First-principles data

Boltzmann transport with scattering in proportion to the density of states (r2SCAN's bands fitted to HSE06's, with spin-orbit coupling) run on Zn13Sb10 (space group #5), temperature: 600, bands: hse06 finished: thermopower of the undoped material at 600 K with DOS-proportional scattering = -24 μV K⁻¹
Boltzmann transport with scattering in proportion to the density of states (r2SCAN's bands fitted to HSE06's, with spin-orbit coupling) run on Pd5As2Se8 (space group #15), temperature: 600, bands: hse06 finished: thermopower of the undoped material at 600 K with DOS-proportional scattering = -436 μV K⁻¹